FMoNa3O4 [Pnma] | r2SCAN meta-GGA | high-frequency dielectric constant: 2.42 | ionic dielectric constant ε_ion: 3.27 | refractive index n: 1.56 | n_max − n_min: 0.011 | below-gap reflectance: 0.047 | electronic part of the polarisability (αel): 10.2 Å³ per formula unit
Ba3NiON2 [P4/mmm] | r2SCAN meta-GGA | calculated Eg^dir: 1.06 eV
Al3N4Y [Cm], negative charge carriers (e⁻) | r2SCAN+SOC | S (600 K, doping 1e+18 cm⁻³): -425 uV/K | S (600 K, doping 1e+19 cm⁻³): -233 uV/K | S (600 K, doping 1e+20 cm⁻³): -82 uV/K
AgAlHg2S4 [I-42m] | r2SCAN meta-GGA | largest component of the Pockels tensor: 13.0 pm/V | maximum n³r: 237 pm/V | maximum electro-optic figure of merit n³r/ε (ε along the field): 14.1 pm/V
CrF2MgO8P2V [P-1], 300 K | r2SCAN+U | phonon thermal conductivity (κph): 7.9 W/(m K) | lattice thermal conductivity without isotope scattering: 7.9 W/(m K) | lattice thermal conductivity of a polycrystal with 100 nm grains: 6.1 W/(m K) | thermal diffusivity due to phonons: 3.3 mm²/s | constant-volume heat capacity: 2.39 MJ/(m³ K) | Cv-weighted anharmonic phonon linewidth as % of frequency: 1.6
Co2MnSe4 [C2/m] | r2SCAN meta-GGA | one-dimensional rms displacement of Co atoms at 298 K: 0.078 Å | one-dimensional rms displacement of Mn atoms at 298 K: 0.098 Å | one-dimensional rms displacement of Se atoms at 298 K: 0.084 Å
corderoite (Cl2Hg3S2), 300 K | r2SCAN+rVV10 | phonon thermal conductivity (κph): 0.84 W/(m K) | lattice thermal conductivity without isotope scattering: 0.84 W/(m K) | lattice thermal conductivity of a polycrystal with 100 nm grains: 0.63 W/(m K) | thermal diffusivity due to phonons: 0.55 mm²/s | constant-volume heat capacity: 1.53 MJ/(m³ K) | Cv-weighted anharmonic phonon linewidth as % of frequency: 4.4
ordered Mg0.2Cd0.8Te [I-4m2] | r2SCAN and r2SCAN+rVV10 (remark: signs depend on the cell's orientation) | EO coefficient r51: 4.85 pm/V | EO coefficient r13: 4.78 pm/V
lead aluminate [Ama2] | r2SCAN meta-GGA | frequency of the most intense Raman mode: 79 1/cm | percent area of the most intense Raman band: 47 | absolute Raman efficiency of the dominant peak: 150 ×10⁻⁹ per cm per sr | differential Raman cross section per unit volume summed over all lines: 320 ×10⁻⁹ per cm per sr | directionally averaged high-frequency permittivity: 3.46
indium nitrate [Cc] | r2SCAN meta-GGA (remark: signs depend on the cell's orientation) | optical-phonon contribution to the Pockels tensor element r33: 1.97 pm/V | optical-phonon contribution to the Pockels tensor element r42: 0.68 pm/V | optical-phonon contribution to the Pockels tensor element r23: 0.65 pm/V | optical-phonon contribution to the Pockels tensor element r11: 1.38 pm/V | optical-phonon contribution to the Pockels tensor element r62: 0.01 pm/V | optical-phonon contribution to the Pockels tensor element r21: -0.13 pm/V
Hg2GeSiP4 [I-4] | r2SCAN+SOC (remark: The undoped crystal's own electrons and holes change the coefficient by 10 μV/K or more up to 10¹⁸ per cm³ at 900 K, and the second set's often at heavier doping and lower temperature too. Those values hang on the gap, and on giving electrons and holes the same relaxation time. r2SCAN usually makes a gap too narrow. HSE06 gives these bands a gap of 1.43 eV) | intrinsic electron or hole concentration at 600 K: 1.1e+15 per cm³ | intrinsic electron or hole concentration at 900 K: 7.8e+16 per cm³
Cl6Cs2LiSc [R-3m] | r2SCAN+rVV10 | avg. on-site spring constant k of Cs: 28 N/m | avg. on-site spring constant k of Li: 24 N/m | avg. on-site spring constant k of Sc: 172 N/m | avg. on-site spring constant k of Cl: 60 N/m
CrO4Sc [Fddd] | r2SCAN+U (remark: without LO-TO splitting) | maximum zone-center phonon frequency (no LO-TO splitting): 912 1/cm
antifluorite lithium oxide, holes | r2SCAN+SOC | S (300 K, doping 1e+18 cm⁻³): 739 uV/K | S (300 K, doping 1e+19 cm⁻³): 541 uV/K | S (300 K, doping 1e+20 cm⁻³): 344 uV/K | S (300 K, doping 1e+21 cm⁻³): 162 uV/K
Sr3O2(AsO4) [Cmc21] | r2SCAN and HSE06 | maximum longitudinal piezoelectric stress coefficient: 0.38 C m⁻² | effective d33 along the optimum direction: 3.1 pC/N | max. shear d coefficient: 3.7 pC/N | absolute value of the hydrostatic piezoelectric modulus dh: 4.8 pC/N | highest longitudinal piezoelectric coefficient g: 31.5 mV m/N | largest squared thickness coupling factor: 1.1 %
Cu3SbS3 [P212121] | HSE06+SOC | undoped Seebeck coefficient at 900 K: -407 uV/K
Ba2O6Sc2Sr [I4/mmm], 600 K | r2SCAN meta-GGA | median mean free path of heat-carrying phonons: 4.6 nm | median vg of heat-carrying phonons: 2.7 km s⁻¹ | median lifetime of heat-carrying phonons: 2.3 ps
BaN2Ti [P4/nmm] | r2SCAN meta-GGA | E_above_hull: 0.0 meV atom⁻¹ | cohesive energy per atom: 5.60 eV atom⁻¹ | mass per unit volume: 5.55 g/cm³
As4SiSnZn2 [I-4] | HSE06+SOC | intrinsic σ/τ at 900 K: 0.0013 ×10¹⁸ per Ω m s
strontium dialuminate [Pmn2_1] | r2SCAN meta-GGA | root mean square displacement (RMSD) of Sr along the crystallographic a axis at 298 K: 0.124 Å | r.m.s. amplitude of vibration of strontium parallel to the b axis at 298 K: 0.143 Å | √⟨u_c²⟩ of Sr at 298 K: 0.123 Å | root mean square displacement (RMSD) of Al along the crystallographic a axis at 298 K: 0.075 Å | r.m.s. amplitude of vibration of aluminum parallel to the b axis at 298 K: 0.082 Å | √⟨u_c²⟩ of Al at 298 K: 0.076 Å
AlCs6K3Sb4 [P6_3/mmc], 300 K | r2SCAN+rVV10 | frequency below which phonons contribute 50% of κL: 23 1/cm | frequency below which phonons contribute 90% of κL: 62 1/cm
Ti5Si3 [P63/mcm] | r2SCAN meta-GGA | plasma frequency: 2.6 eV | ⟨v_F²⟩^(1/2): 0.29 ×10⁶ m/s | Allen–Dynes logarithmically averaged phonon energy: 24 meV | Allen–Dynes root-mean-square phonon frequency ω2: 28 meV | electron-phonon coupling constant λ times mean square phonon energy: 200 meV² | λ-weighted median phonon energy: 23 meV
K3NaSi4 [P21/c] | HSE06 hybrid DFT | high-frequency dielectric constant: 5.50 | refractive index n: 2.35 | n_max − n_min: 0.086 | below-gap reflectance: 0.162 | electronic part of the polarisability (αel): 35.2 Å³ per formula unit
La4N2Te2S [C2/m], at 600 K | r2SCAN+rVV10 | wavenumber below which modes carry 50% of the heat in a polycrystal with 100 nm grains: 63 1/cm | wavenumber below which modes carry 90% of the heat in a polycrystal with 100 nm grains: 372 1/cm